Calculated properties

The model's 24 Ti atoms bonded to three N and two O in the electrode in a stack of TiN(111)/orthorhombic Hf$_{0.5}$Zr$_{0.5}$O$_{2}$/TiN(111) stack was studied in PBEsol on r2SCAN geometries (remark: atoms' shifts narrowly missed their lab check; one small model of the interface; the stack's own moments are left out), where its average Ti 2p core-level shift in the initial-state approximation, relative to the mean binding energy inside the electrode equals -0.24 eV, its min. initial-state Ti 2p BE shift vs. the mean BE inside the electrode equals -0.39 eV and its highest titanium 2p core-level binding-energy shift (initial state) from the average over the interior of the electrode equals -0.02 eV.
Within PBEsol on r2SCAN geometries, the model's 25 Ti atoms bonded to five N and one O in the electrode in a stack of amorphous Ta2O5 between TiN(001) electrodes (remark: atoms' shifts narrowly missed their lab check; one small model of the interface) is found to have an average Ti 2p core-level shift in the initial-state approximation, relative to the mean binding energy inside the electrode of 0.14 eV, a min. initial-state Ti 2p BE shift vs. the mean BE inside the electrode of -0.16 eV and a highest titanium 2p core-level binding-energy shift (initial state) from the average over the interior of the electrode of 0.42 eV.
The model's 39 Ti atoms bonded to six N in the electrode in a stack of MIM capacitor with TiN(001) electrodes, amorphous HfO$_{2}$ and amorphous SiO$_{2}$ dielectrics and 1.7 added O per nm² was studied in PBEsol on r2SCAN geometries (remark: atoms' shifts narrowly missed their lab check; one small model of the interface), where its average Ti 2p core-level shift in the initial-state approximation, relative to the mean binding energy inside the electrode equals -0.04 eV, its min. initial-state Ti 2p BE shift vs. the mean BE inside the electrode equals -0.22 eV and its highest titanium 2p core-level binding-energy shift (initial state) from the average over the interior of the electrode equals 0.12 eV.